DFT results

## Pb$_{3}$CdS$_{4}$(11$\bar{2}$0) slab (space group R$\bar{3}$m, rhombohedral), 10.4-Å-thick slab
DFT-PBE results
electron affinity: 4.00 eV

## antifluorite Li$_{2}$S(110) slab (space group Fm$\bar{3}$m, cubic), 4.0-Å-thick slab
HSE06@PBE results
computed band gap: 4.34 eV